First-principles data

## (110)-oriented Ga4GeS8 surface (space group C2/m, monoclinic), 7.0 Å film
HSEsol results
remark: doubtful: the cells may differ in a second way, such as a distortion that only some of them made, so their differences needn't come from the stated change
calculated band gap: 2.9 eV

## (001)-oriented SiGe surface (space group Pmma, orthorhombic), 11.2 Å film, hydrogen-capped
DFT (PBE) results
slab thickness between the outermost non-H nuclei: 9.673 Å
minimum pair distance r_min (H atoms omitted): 2.388 Å

## Hf4Co7Ge6 (space group Im-3m, cubic), Ti replacing Hf, 25% Ti
DFT (PBEsol) results
lattice parameter a: 7.715 Å
⟨dNN⟩ (dopant site, 12-fold coordination): 2.725 Å
relative change in volume per atom: -1.715 %

## GeSi2N4 (space group P21/m, monoclinic), neutral Si antisite on the Ge site, 28-atom cell, from the pure elements
DFT (PBE) results
remark: doubtful: it includes the strain energy of another functional's geometry
defect formation energy: -2.6 eV

## (110)-oriented ZrTiC2 surface (space group P4/mmm, tetragonal), 9.1 Å film
DFT-LDA results
remark: doubtful: it includes the strain energy of another functional's geometry
specific surface energy: 1.9 J m-2

## (11-20)-oriented CuPt-ordered In2AsSb surface, 6.7 Å film
SevenNet-l3i5 (machine-learned potential) results
specific surface energy: 0.3 J m-2

## zinc-blende GaP
PET-MAD-S 1.6+D3(BJ) (machine-learned potential) results
formation enthalpy: -0.5 eV atom⁻¹
observed: formation enthalpy -102.5 kJ/mol (zincblende, 300 K)

## NiAl7 (space group P-6m2, hexagonal)
PET-OMat-S (machine-learned potential) results
remark: without LO-TO splitting
highest optical phonon frequency at Γ: 338 cm^-1